Simulation summary

Ni3Cu3Sn2 [Pm], at 2.5 GPa; DFT (PBEsol); longest distance from Sn to its first shell of neighbours 2.715 Å; change in volume -1.483 %
Gd₃AlO₆ [Cmc2₁]; PBE+U; lattice constant a 9.038 Å; lattice constant b 11.32 Å; lattice constant c 5.474 Å
SrZn₂P₂ [P3̄m1]; PBE+rVV10L; volume 20.6 Å³/atom
WMoTe₄ [Cm]; DFT (LDA); volume 24.6 Å³/atom
CrGa₄ [Im3̄m]; PET-OMat-S (machine-learned potential); volume 18.2 Å³/atom
LiPd₂FeO₄ [C2/m]; DFT (PBEsol); density of states within about 0.2 eV of the Fermi level 0.429 states/eV per atom; spin polarisation near the Fermi level -19.04 %; largest spin moment on one atom 1.910 μB
NbFeGa [Pnma]; DFT (PBE); largest spin moment on one atom 2.050 μB
TaNbP2 [Cm]; rev-vdW-DF2 (remark: doubtful: it includes the strain energy of another functional's geometry); energy relative to the Pmm2 order 0.092 meV/atom
Sn₂Si₃C₄Ge [P3m1], under biaxial strain of -2.25% in the (0001) plane, other dimensions fixed; LAK; density of states within about 0.2 eV of the Fermi level 0.138 states/eV per atom
CrSnTe3, sheet; HSE03; electron affinity 4.32 eV
VCrBr₆, 2D form; DFT (PBEsol); net moment 0.62 μB/atom
InSn [Cmme], under an applied pressure of 1.5 GPa; MACE-MPA-0 (machine-learned potential) (remark: doubtful: it relaxed to a cell whose proportions differ from the given one's by over 8%); volume 26.6 Å³/atom